DFT results

SnSb$_2$ in P$\bar{3}$m1, #164 | r2SCAN | net moment 0.00 μB per atom
NaAlP2 in I-4m2 | r²SCANh | net moment 0.00 μB per atom
Na3AlP2 in Ibam | LAK | net moment 0.00 μB per atom
Cs2HgTe in Fm-3m | r²SCAN+rVV10 | net moment 0.00 μB per atom
SrLuO(PO$_4$) in C2/c, #15 | r²SCAN+rVV10 | net moment 0.00 μB per atom
TaNbN$_2$ in I$\bar{4}$2m, #121 | PBEsol | net moment 0.00 μB per atom
LaFeTeO6 in P-31c | HSE06 | net moment 0.00 μB per atom
PmCl$_2$F in C2/c, #15 | r2SCAN (remark: 4f moments left out) | net moment 0.00 μB per atom